Computed values

When Zn<sub>8</sub>Ag<sub>3</sub>Ca (P3m1, #156) is calculated with DFT (r2SCAN), the L* (CIELAB colour) is 86, the CIELAB red-green coordinate a* is 1, the CIELAB b* (+ yellow, − blue) is -1 and the colour coordinate C* (CIELAB) is 1.

We ran DFT (r2SCAN) on CuNiBaP<sub>2</sub> (I-4m2, #119) and found that its L* (CIELAB colour) is 60, its CIELAB red-green coordinate a* is 0.00, its CIELAB b* (+ yellow, − blue) is 3 and its colour coordinate C* (CIELAB) is 3.

We ran DFT (r2SCAN) on Zr4AuC3 (P63/mmc) and found that its L* (CIELAB colour) is 73, its CIELAB red-green coordinate a* is 4, its CIELAB b* (+ yellow, − blue) is 3 and its colour coordinate C* (CIELAB) is 5.

When AuTiSi<sub>2</sub> (Cmcm, #63) is calculated with DFT (r2SCAN), the L* (CIELAB colour) is 80, the CIELAB red-green coordinate a* is -3, the CIELAB b* (+ yellow, − blue) is 1 and the colour coordinate C* (CIELAB) is 3.

When Ir<sub>9</sub>LaCa<sub>2</sub> (R-3m, #166) is calculated with DFT (r2SCAN), the L* (CIELAB colour) is 85, the CIELAB red-green coordinate a* is 0.00, the CIELAB b* (+ yellow, − blue) is 3 and the colour coordinate C* (CIELAB) is 3.

We ran DFT (r2SCAN) on Ba2Zn6Ge3 (P-62m) and found that its L* (CIELAB colour) is 79, its CIELAB red-green coordinate a* is -1, its CIELAB b* (+ yellow, − blue) is -2 and its colour coordinate C* (CIELAB) is 3.

We ran DFT (r2SCAN) on SnRh<sub>2</sub>BaP (I4mm, #107) and found that its L* (CIELAB colour) is 73, its CIELAB red-green coordinate a* is 2, its CIELAB b* (+ yellow, − blue) is 7 and its colour coordinate C* (CIELAB) is 7.

When NbTiAs (Pnma, #62) is calculated with DFT (r2SCAN), the L* (CIELAB colour) is 79, the CIELAB red-green coordinate a* is 0.00, the CIELAB b* (+ yellow, − blue) is 4 and the colour coordinate C* (CIELAB) is 4.

We ran DFT (r2SCAN) on Zr2Cu3 (P4/nmm) and found that its L* (CIELAB colour) is 79, its CIELAB red-green coordinate a* is -1, its CIELAB b* (+ yellow, − blue) is 2 and its colour coordinate C* (CIELAB) is 2.

We ran DFT (r2SCAN) on Au<sub>2</sub>Ho<sub>7</sub>Te<sub>2</sub> (C2/m, #12) and found that its L* (CIELAB colour) is 72, its CIELAB red-green coordinate a* is 2, its CIELAB b* (+ yellow, − blue) is 11 and its colour coordinate C* (CIELAB) is 11.

We ran DFT (r2SCAN) on NiCo<sub>2</sub>W (I4/mmm, #139) and found that its L* (CIELAB colour) is 81, its CIELAB red-green coordinate a* is 0.00, its CIELAB b* (+ yellow, − blue) is -4 and its colour coordinate C* (CIELAB) is 4.

We ran DFT (r2SCAN) on LaPd4CuSb2 (R-3m) and found that its L* (CIELAB colour) is 74, its CIELAB red-green coordinate a* is 4, its CIELAB b* (+ yellow, − blue) is 2 and its colour coordinate C* (CIELAB) is 4.

We ran DFT (r2SCAN) on Pd6In2Sb (P-62m) and found that its L* (CIELAB colour) is 81, its CIELAB red-green coordinate a* is -3, its CIELAB b* (+ yellow, − blue) is 7 and its colour coordinate C* (CIELAB) is 7.

When Ni<sub>2</sub>TiHf<sub>2</sub> (P4/mbm, #127) is calculated with DFT (r2SCAN), the L* (CIELAB colour) is 79, the CIELAB red-green coordinate a* is -1, the CIELAB b* (+ yellow, − blue) is 8 and the colour coordinate C* (CIELAB) is 8.

We ran DFT (r2SCAN) on InCuSr (P2<sub>1</sub>/m, #11) and found that its L* (CIELAB colour) is 77, its CIELAB red-green coordinate a* is 5, its CIELAB b* (+ yellow, − blue) is 2 and its colour coordinate C* (CIELAB) is 5.

When Ga<sub>6</sub>ZnAg<sub>2</sub> (C2/m, #12) is calculated with DFT (r2SCAN), the L* (CIELAB colour) is 92, the CIELAB red-green coordinate a* is 1, the CIELAB b* (+ yellow, − blue) is -1 and the colour coordinate C* (CIELAB) is 1.